DFT results

At the r2SCAN+SOC level, a neutral Ge-on-Pt antisite (site 3 of 3) in Ca2Pt4NiGe3 (P-4m2) (30-atom cell, from the pure elements) (remark: doubtful: it includes the strain energy of another functional's geometry) shows a formation energy of 1.0 eV.